DFT results

## one Na atom on substrate-free monolayer 1H-MoTe$_{2}$ with one vacant Mo site, relaxed adsorption geometry
r2SCAN+rVV10 results
remark: this method missed its lab check
magnitude of z relative to the sheet midplane: 3.93 angstrom

## single Pd atom on freestanding graphene with a double vacancy, activated state for permeation through the membrane
r2SCAN+rVV10 results
magnitude of z relative to the sheet midplane: 0.00 angstrom
Bader effective charge of Pd, positive for electron loss: 0.56 e
site-projected moment of Pd (Hirshfeld scheme): 0.00 μ_B
total magnetisation: 0 μ_B
shortest Pd-C distance: 1.95 angstrom
sheet distortion energy (E$_{dist}$): 3.36 eV

## one Cd atom on free-standing graphene with a four-atom hole (one C and its three neighbours) whose 6 rim atoms each carry one H, at the transition state for passing through
r2SCAN+rVV10 results
magnitude of z relative to the sheet midplane: 0.03 angstrom
Bader effective charge of Cd, positive for electron loss: 0.77 e
site-projected moment of Cd (Hirshfeld scheme): 0.00 μ_B
total magnetisation: 0 μ_B
shortest Cd-C distance: 2.20 angstrom
sheet distortion energy (E$_{dist}$): 2.16 eV

## single Hf adatom on suspended graphene with a tetravacancy made by removing one C atom and its three neighbours, each of its 6 edge atoms terminated by one H, activated state for permeation through the membrane
r2SCAN+rVV10 results
magnitude of z relative to the sheet midplane: 0.02 angstrom
Bader effective charge of Hf, positive for electron loss: 1.49 e
site-projected moment of Hf (Hirshfeld scheme): 0.17 μ_B
total magnetisation: 0 μ_B
shortest Hf-H distance: 2.07 angstrom
shortest Hf-C distance: 2.14 angstrom

## one Xe atom on free-standing monolayer h-BN with a four-atom hole (one N and its three neighbours) whose 6 rim atoms are replaced by O, transition-state structure for through-plane transport
r2SCAN+rVV10 results
separation from the middle plane of the host sheet: 0.10 angstrom
off-center distance from the middle of the defect, parallel to the surface: 0.06 angstrom
Bader net charge Q_Xe: 0.06 e
minimum Xe(guest)–O(sheet) distance: 2.79 angstrom
pore widening, taken as the average in-plane shift of the nearest atoms away from the guest: 0.15 angstrom
maximum displacement d$_{max}$ of any atom in the sheet: 0.94 angstrom

## single Ni atom on freestanding 1H-MoS$_{2}$ monolayer with two adjacent S column vacancies (four S atoms missing), relaxed adsorption geometry
r2SCAN+rVV10 results
remark: this method missed its lab check
magnitude of z relative to the sheet midplane: 1.73 angstrom

## one Ag atom on substrate-free monolayer 1H-WS$_{2}$ with one vacant W site, relaxed adsorption geometry
r2SCAN+rVV10 results
remark: this method missed its lab check
magnitude of z relative to the sheet midplane: 0.29 angstrom

## atomic nitrogen (one atom) on free-standing pristine ML 1H-MoS$_{2}$, transition-state structure for through-plane transport
r2SCAN+rVV10 results
remark: bonds of the sheet break open
separation from the middle plane of the host sheet: 0.76 angstrom
Bader net charge Q_N: -1.27 e
magnetic moment in the PAW sphere of N: 0.03 μB
minimum N(guest)–S(sheet) distance: 1.66 angstrom
minimum N(guest)–Mo(sheet) distance: 2.02 angstrom
maximum displacement d$_{max}$ of any atom in the sheet: 0.34 angstrom

## one platinum atom on an unsupported, defect-free monolayer of 1T-HfS$_{2}$, relaxed adsorption geometry
r2SCAN+rVV10 results
remark: this method missed its lab check
magnitude of z relative to the sheet midplane: 1.93 angstrom

## single Mg atom on free-standing ML 1H-MoSe$_{2}$ with one empty Se column, relaxed adsorption geometry
r2SCAN+rVV10 results
remark: this method missed its lab check
magnitude of z relative to the sheet midplane: 2.16 angstrom

## single W atom on free-standing ML 1H-MoTe$_{2}$ with one empty Te column, relaxed adsorption geometry
r2SCAN+rVV10 results
remark: this method missed its lab check
magnitude of z relative to the sheet midplane: 1.44 angstrom

## isolated Au atom on suspended single-layer h-BN containing a hexavacancy (one hexagonal ring removed), relaxed adsorption geometry
r2SCAN+rVV10 results
remark: this method missed its lab check
magnitude of z relative to the sheet midplane: 0.00 angstrom

## single In atom on free-standing ML 1T-PtSe$_{2}$ with a top-bottom Se vacancy pair at the shortest possible separation, relaxed adsorption geometry
r2SCAN+rVV10 results
remark: this method missed its lab check
magnitude of z relative to the sheet midplane: 2.31 angstrom

## single Cr atom on freestanding 1H-MoS$_{2}$ monolayer with two adjacent S column vacancies (four S atoms missing), activated state for permeation through the membrane
r2SCAN+rVV10 results
magnitude of z relative to the sheet midplane: 0.34 angstrom
Bader effective charge of Cr, positive for electron loss: 0.74 e
site-projected moment of Cr (Hirshfeld scheme): 2.09 μ_B
total magnetisation: 2 μ_B
shortest Cr-Mo distance: 2.28 angstrom
shortest Cr-S distance: 2.37 angstrom

## one W atom on free-standing monolayer h-BN with a six-atom hole (one ring) whose 6 rim atoms each carry one H, at the transition state for passing through
r2SCAN+rVV10 results
remark: the top is a crossing of two electronic states
magnitude of z relative to the sheet midplane: 1.75 angstrom
Bader effective charge of W, positive for electron loss: 0.31 e
site-projected moment of W (Hirshfeld scheme): 3.81 μ_B
total magnetisation: 4 μ_B
shortest W-H distance: 1.95 angstrom
shortest W-B distance: 2.33 angstrom

## Li adatom on freestanding perfect graphene, biaxially stretched by 6%, relaxed adsorption geometry
r2SCAN+rVV10 results
remark: this method missed its lab check
magnitude of z relative to the sheet midplane: 1.70 angstrom